We ran r2SCAN+rVV10 shifted to the HSE06 gap on Rb2ZnCl4 (Pnma) and found that its long-wavelength limit of the optical refractive index n$_{∞}$ is 1.63, its clamped-ion dielectric permittivity ε(∞) is 2.67, its index of refraction at 589 nm is 1.65, its Δn(λ → ∞) is 0.018, its birefringence at a wavelength of 589 nm is 0.019 and its Abbe no. is 48.

When monoclinic SrBiCoRuO$_{6}$ (No. 7) is calculated with r2SCAN+U shifted to the HSE06 gap, the long-wavelength limit of the optical refractive index n$_{∞}$ is 2.64, the clamped-ion dielectric permittivity ε(∞) is 6.96, the index of refraction at 589 nm is 3.23, the Δn(λ → ∞) is 0.120, the birefringence at a wavelength of 589 nm is 0.172 and the direct absorption onset at α = 1 μm⁻¹ is 2.11 eV.

Experimentally, (NH4)2S2O8 (P21/c) has a refractive index of 1.5016 (monoclinic, at 589 nm, anisotropic crystal). We ran r2SCAN+rVV10 shifted to the HSE06 gap on (NH4)2S2O8 (P21/c) and found that its long-wavelength limit of the optical refractive index n$_{∞}$ is 1.58, its clamped-ion dielectric permittivity ε(∞) is 2.50, its index of refraction at 589 nm is 1.59, its Δn(λ → ∞) is 0.105, its birefringence at a wavelength of 589 nm is 0.113 and its Abbe no. is 73.

When Y2CuGe2O8 (Cm) is calculated with r2SCAN shifted to the HSE06 gap, the long-wavelength limit of the optical refractive index n$_{∞}$ is 1.85, the clamped-ion dielectric permittivity ε(∞) is 3.44, the index of refraction at 589 nm is 1.88, the Δn(λ → ∞) is 0.077, the birefringence at a wavelength of 589 nm is 0.086 and the Abbe no. is 46.

We ran r2SCAN+rVV10 shifted to the HSE06 gap on C14H14O2Se (P-1) and found that its long-wavelength limit of the optical refractive index n$_{∞}$ is 1.83, its clamped-ion dielectric permittivity ε(∞) is 3.33, its index of refraction at 589 nm is 1.90, its Δn(λ → ∞) is 0.444, its birefringence at a wavelength of 589 nm is 0.564 and its Abbe no. is 13.

We ran r2SCAN+rVV10 shifted to the HSE06 gap on Br8Cs3KZn2 (P-3m1) and found that its long-wavelength limit of the optical refractive index n$_{∞}$ is 1.70, its clamped-ion dielectric permittivity ε(∞) is 2.89, its index of refraction at 589 nm is 1.73, its Δn(λ → ∞) is 0.036, its birefringence at a wavelength of 589 nm is 0.039 and its Abbe no. is 35.

We ran r2SCAN+rVV10 shifted to the HSE06 gap on orthorhombic hafnium nitride bromide (HfNBr) (No. 59) and found that its long-wavelength limit of the optical refractive index n$_{∞}$ is 2.24, its clamped-ion dielectric permittivity ε(∞) is 5.00, its index of refraction at 589 nm is 2.32, its Δn(λ → ∞) is 0.251, its birefringence at a wavelength of 589 nm is 0.306 and its Abbe no. is 19.

As measured, CaP2O6 (tetragonal) has a refractive index of 1.588. When monoclinic calcium metaphosphate (CaP$_{2}$O$_{6}$) (No. 9) is calculated with r2SCAN shifted to the HSE06 gap, the long-wavelength limit of the optical refractive index n$_{∞}$ is 1.60, the clamped-ion dielectric permittivity ε(∞) is 2.55, the index of refraction at 589 nm is 1.61, the Δn(λ → ∞) is 0.005, the birefringence at a wavelength of 589 nm is 0.006 and the Abbe no. is 81.

When monoclinic La$_{2}$GaN$_{3}$ (lanthanum gallium nitride) (No. 15) is calculated with r2SCAN shifted to the HSE06 gap, the long-wavelength limit of the optical refractive index n$_{∞}$ is 2.65, the clamped-ion dielectric permittivity ε(∞) is 7.04, the index of refraction at 589 nm is 2.83, the Δn(λ → ∞) is 0.146, the birefringence at a wavelength of 589 nm is 0.185 and the Abbe no. is 11.

We ran r2SCAN+rVV10 shifted to the HSE06 gap on orthorhombic BaS$_{6}$ (barium sulfide) (No. 61) and found that its long-wavelength limit of the optical refractive index n$_{∞}$ is 2.52, its clamped-ion dielectric permittivity ε(∞) is 6.36, its index of refraction at 589 nm is 3.22, its Δn(λ → ∞) is 0.594, its birefringence at a wavelength of 589 nm is 1.320 and its direct absorption onset at α = 1 μm⁻¹ is 1.99 eV.

When monoclinic RaYF$_{5}$ (radium yttrium fluoride) (No. 15) is calculated with r2SCAN shifted to the HSE06 gap, the long-wavelength limit of the optical refractive index n$_{∞}$ is 1.55, the clamped-ion dielectric permittivity ε(∞) is 2.41, the index of refraction at 589 nm is 1.56, the Δn(λ → ∞) is 0.014, the birefringence at a wavelength of 589 nm is 0.015 and the Abbe no. is 98.

When Cs3Mo2O8Rb (P-3m1) is calculated with r2SCAN shifted to the HSE06 gap, the long-wavelength limit of the optical refractive index n$_{∞}$ is 1.75, the clamped-ion dielectric permittivity ε(∞) is 3.05, the index of refraction at 589 nm is 1.77, the Δn(λ → ∞) is 0.028, the birefringence at a wavelength of 589 nm is 0.030 and the Abbe no. is 38.

We ran r2SCAN shifted to the HSE06 gap on rhombohedral Na$_{2}$TiPoO$_{6}$ (No. 146) and found that its long-wavelength limit of the optical refractive index n$_{∞}$ is 2.08, its clamped-ion dielectric permittivity ε(∞) is 4.32, its index of refraction at 589 nm is 2.20, its Δn(λ → ∞) is 0.257, its birefringence at a wavelength of 589 nm is 0.340 and its Abbe no. is 9.5.

When monoclinic LaY$_{3}$O$_{6}$ (lanthanum yttrium oxide) (No. 5) is calculated with r2SCAN shifted to the HSE06 gap, the long-wavelength limit of the optical refractive index n$_{∞}$ is 1.91, the clamped-ion dielectric permittivity ε(∞) is 3.64, the index of refraction at 589 nm is 1.94, the Δn(λ → ∞) is 0.005, the birefringence at a wavelength of 589 nm is 0.005 and the Abbe no. is 42.

We ran r2SCAN+rVV10 shifted to the HSE06 gap on LaSe2Br2 (P-1) and found that its long-wavelength limit of the optical refractive index n$_{∞}$ is 2.39, its clamped-ion dielectric permittivity ε(∞) is 5.69, its index of refraction at 589 nm is 2.83, its Δn(λ → ∞) is 0.395, its birefringence at a wavelength of 589 nm is 1.100 and its direct absorption onset at α = 1 μm⁻¹ is 1.53 eV.

We ran r2SCAN shifted to the HSE06 gap on triclinic Pd$_{2}$OF$_{2}$ (No. 1) and found that its long-wavelength limit of the optical refractive index n$_{∞}$ is 3.00, its clamped-ion dielectric permittivity ε(∞) is 9.02, its index of refraction at 589 nm is 2.38, its Δn(λ → ∞) is 0.622, its birefringence at a wavelength of 589 nm is 0.929 and its direct absorption onset at α = 1 μm⁻¹ is 1.50 eV.

When monoclinic Cs$_{2}$PbI$_{4}$ (cesium lead iodide) (No. 12) is calculated with r2SCAN+rVV10 shifted to the HSE06 gap, the long-wavelength limit of the optical refractive index n$_{∞}$ is 2.07, the clamped-ion dielectric permittivity ε(∞) is 4.27, the index of refraction at 589 nm is 2.18, the Δn(λ → ∞) is 0.063, the birefringence at a wavelength of 589 nm is 0.081 and the Abbe no. is 13.

We ran r2SCAN+U shifted to the HSE06 gap on monoclinic RbVF$_{4}$·2H$_{2}$O (No. 15) and found that its long-wavelength limit of the optical refractive index n$_{∞}$ is 1.46, its clamped-ion dielectric permittivity ε(∞) is 2.13, its index of refraction at 589 nm is 1.47, its Δn(λ → ∞) is 0.040, its birefringence at a wavelength of 589 nm is 0.042 and its Abbe no. is 75.

When triclinic C$_{10}$H$_{11}$N$_{3}$O$_{3}$ (No. 2) is calculated with r2SCAN+rVV10 shifted to the HSE06 gap, the long-wavelength limit of the optical refractive index n$_{∞}$ is 1.81, the clamped-ion dielectric permittivity ε(∞) is 3.29, the index of refraction at 589 nm is 1.90, the Δn(λ → ∞) is 0.524, the birefringence at a wavelength of 589 nm is 0.665 and the Abbe no. is 11.

We ran r2SCAN shifted to the HSE06 gap on cubic NaTl$_{2}$RhF$_{6}$ (sodium thallium rhodium fluoride) (No. 225) and found that its long-wavelength limit of the optical refractive index n$_{∞}$ is 1.77, its clamped-ion dielectric permittivity ε(∞) is 3.14, its index of refraction at 589 nm is 1.80, its Abbe no. is 41, its direct absorption onset at α = 1 μm⁻¹ is 4.13 eV and its theoretical absorption onset energy minus bandgap is 0.14 eV.

We ran r2SCAN+rVV10 shifted to the HSE06 gap on GeAsP (P1) and found that its long-wavelength limit of the optical refractive index n$_{∞}$ is 3.85, its clamped-ion dielectric permittivity ε(∞) is 14.8, its index of refraction at 589 nm is 4.60, its Δn(λ → ∞) is 0.341, its birefringence at a wavelength of 589 nm is 0.602 and its direct absorption onset at α = 1 μm⁻¹ is 1.16 eV.

We ran r2SCAN+rVV10 shifted to the HSE06 gap on tetragonal ordered FrBr$_{0.5}$Cl$_{3.5}$ (No. 139) and found that its long-wavelength limit of the optical refractive index n$_{∞}$ is 2.21, its clamped-ion dielectric permittivity ε(∞) is 4.88, its index of refraction at 589 nm is 2.48, its Δn(λ → ∞) is 0.166, its birefringence at a wavelength of 589 nm is 0.332 and its Abbe no. is 4.1.

When monoclinic La$_{2}$(HPO$_{3}$)$_{3}$·H$_{2}$O (No. 15) is calculated with r2SCAN shifted to the HSE06 gap, the long-wavelength limit of the optical refractive index n$_{∞}$ is 1.66, the clamped-ion dielectric permittivity ε(∞) is 2.74, the index of refraction at 589 nm is 1.67, the Δn(λ → ∞) is 0.019, the birefringence at a wavelength of 589 nm is 0.020 and the Abbe no. is 69.

When Zr2FePdSb2 (I-42d) is calculated with r2SCAN shifted to the HSE06 gap, the long-wavelength limit of the optical refractive index n$_{∞}$ is 4.13, the clamped-ion dielectric permittivity ε(∞) is 17.1, the index of refraction at 589 nm is 6.25, the Δn(λ → ∞) is 0.007, the birefringence at a wavelength of 589 nm is 0.072 and the direct absorption onset at α = 1 μm⁻¹ is 1.83 eV.